GdIBr2 (C2/m)
functional: rev-vdW-DF2
volume: 38.3 Å³/atom

Ca7CuNi12O32 (Cm)
functional: r2SCAN+U
bulk modulus: 145 GPa